Calculations on a C atom (in C9H23HfN3; bonded to 3 H and C; one of 3 alike) of the adsorbed product of the step O-Hf(NEtMe)3* + H → O-Hf(NEtMe)2(NMeCHMe)* + H2 (earlier: Hf(NEtMe)4 binds at O-H and loses NEtMe as HNEtMe) on α-cristobalite SiO2(101) with 4.9 single silanols per nm² (coverage 0.61 per nm²) with r²SCAN ΔSCF on r²SCAN+rVV10 geometries (remark: not checked against measurements; the product may have lower forms) yield a core-level C 1s binding-energy shift (relative to C bonded to 3 H and C in gaseous Hf(NEtMe)4) of -0.04 eV, an initial-state part of the C 1s shift (relative to C bonded to 3 H and C in gaseous Hf(NEtMe)4) of 0.46 eV and a final-state (screening) part of the C 1s shift (relative to C bonded to 3 H and C in gaseous Hf(NEtMe)4) of -0.50 eV.
With HSE06 ΔSCF on r²SCAN+rVV10 geometries, we obtain for a C atom (bonded to H and 2 C; one of 5 alike) of intact adsorbed aniline on a-HfO2 with F coverage of 6.7 nm⁻² (coverage 0.84 × 10¹⁴ cm⁻²) (remark: not checked against measurements; one small patch, and a learned potential made the glass; the surface is metastable, as it has a lower form) a core-level C 1s binding-energy shift (relative to C bonded to H and 2 C in gaseous aniline, 1.39 and 1.39 Å from its heavy neighbours) of 0.68 eV.
With r²SCAN ΔSCF on r²SCAN+rVV10 geometries, we obtain for a C atom (bonded to 3 H and Al; one of 2 alike) of intact adsorbed AlHMe2 on Ru(0001)-(2×2) with 0.25 ML of O in hcp sites (coverage 0.99 × 10¹⁴ cm⁻²) (remark: not checked against measurements; partly dissociated, with a bond stretched by over 18%; at best metastable, as a reacted form is lower) a core-level C 1s binding-energy shift (relative to C bonded to 3 H and Al in gaseous AlHMe2, after adding the adsorbate-free surface's work function) of -1.85 eV, an initial-state part of the C 1s shift (relative to C bonded to 3 H and Al in gaseous AlHMe2, after adding the adsorbate-free surface's work function) of 0.15 eV and a final-state (screening) part of the C 1s shift (relative to C bonded to 3 H and Al in gaseous AlHMe2, after adding the adsorbate-free surface's work function) of -2.00 eV.